DFT results

MgGeN2 (magnesium germanium nitride) [I-42d] | G0W0@r2SCAN (with r2SCAN's spin-orbit coupling added) | calculated least direct gap by G0W0 with spin-orbit coupling 4.43 eV | calculated excess of the least direct gap over the band gap by G0W0 with spin-orbit coupling 0.00 eV
ZrO2 (zirconium dioxide) [Pca21] | G0W0@r2SCAN (with r2SCAN's spin-orbit coupling added) | calculated least direct gap by G0W0 with spin-orbit coupling 5.97 eV | calculated excess of the least direct gap over the band gap by G0W0 with spin-orbit coupling 0.17 eV
ZnAlBiTe [R3m] | G0W0@r2SCAN (with r2SCAN's spin-orbit coupling added) | calculated least direct gap by G0W0 with spin-orbit coupling 0.69 eV | calculated excess of the least direct gap over the band gap by G0W0 with spin-orbit coupling 0.00 eV
ZnBeTe2 [I-42d] | G0W0@r2SCAN (with r2SCAN's spin-orbit coupling added) | calculated least direct gap by G0W0 with spin-orbit coupling 2.96 eV | calculated excess of the least direct gap over the band gap by G0W0 with spin-orbit coupling 0.04 eV
B3O2F5 [P21/c] | G0W0@r2SCAN | calculated least direct gap by G0W0 with spin-orbit coupling 13.38 eV | calculated excess of the least direct gap over the band gap by G0W0 with spin-orbit coupling 0.00 eV
4H-zinc sulphide | G0W0@r2SCAN (with r2SCAN's spin-orbit coupling added) | calculated least direct gap by G0W0 with spin-orbit coupling 3.69 eV | calculated excess of the least direct gap over the band gap by G0W0 with spin-orbit coupling 0.00 eV
NaLiCa4Sb2O2 [I4/mmm] | G0W0@r2SCAN (with r2SCAN's spin-orbit coupling added) | calculated least direct gap by G0W0 with spin-orbit coupling 1.64 eV | calculated excess of the least direct gap over the band gap by G0W0 with spin-orbit coupling 0.00 eV
Y2Zr2O7 (yttrium zirconate) [Fd-3m] | G0W0@r2SCAN (with r2SCAN's spin-orbit coupling added) | calculated least direct gap by G0W0 with spin-orbit coupling 4.96 eV | calculated excess of the least direct gap over the band gap by G0W0 with spin-orbit coupling 0.02 eV
θ-aluminum oxide [C2/m] | G0W0@r2SCAN | calculated least direct gap by G0W0 with spin-orbit coupling 8.47 eV | calculated excess of the least direct gap over the band gap by G0W0 with spin-orbit coupling 0.37 eV
MgBeS2 [Pna21] | G0W0@r2SCAN | calculated least direct gap by G0W0 with spin-orbit coupling 6.11 eV | calculated excess of the least direct gap over the band gap by G0W0 with spin-orbit coupling 0.07 eV
Ca2MgTe3 [R-3m] | G0W0@r2SCAN (with r2SCAN's spin-orbit coupling added) | calculated least direct gap by G0W0 with spin-orbit coupling 3.56 eV | calculated excess of the least direct gap over the band gap by G0W0 with spin-orbit coupling 0.93 eV
Cd6InSb4I3 [R3] | G0W0@r2SCAN (with r2SCAN's spin-orbit coupling added) | calculated least direct gap by G0W0 with spin-orbit coupling 1.15 eV | calculated excess of the least direct gap over the band gap by G0W0 with spin-orbit coupling 0.00 eV
Rb2Se5 [P212121] | G0W0@r2SCAN (with r2SCAN's spin-orbit coupling added) | calculated least direct gap by G0W0 with spin-orbit coupling 2.01 eV | calculated excess of the least direct gap over the band gap by G0W0 with spin-orbit coupling 0.05 eV
Tl2TiO3 [Pnma] | G0W0@r2SCAN (with r2SCAN's spin-orbit coupling added) | calculated least direct gap by G0W0 with spin-orbit coupling 3.35 eV | calculated excess of the least direct gap over the band gap by G0W0 with spin-orbit coupling 0.09 eV
LuPO4 (lutetium orthophosphate) [Cmcm] | G0W0@r2SCAN (with r2SCAN's spin-orbit coupling added) | calculated least direct gap by G0W0 with spin-orbit coupling 9.43 eV | calculated excess of the least direct gap over the band gap by G0W0 with spin-orbit coupling 0.64 eV
ZnGeN2 [I-42d] | G0W0@r2SCAN (with r2SCAN's spin-orbit coupling added) | calculated least direct gap by G0W0 with spin-orbit coupling 3.21 eV | calculated excess of the least direct gap over the band gap by G0W0 with spin-orbit coupling 0.00 eV